DFT results

[PBEsol] Li₂TeO₄ (lithium tellurate) (Cmcm): me* = 0.53 m_0
[PBEsol] Ta₂ZrC₃ (P3̄m1), neutral carbon monovacancy (next to 6 Ta), 24 atoms/cell: average displacement of first-nearest-neighbor atoms away from the defect site = 0.052 Å, largest atomic shift in the host crystal = 0.053 Å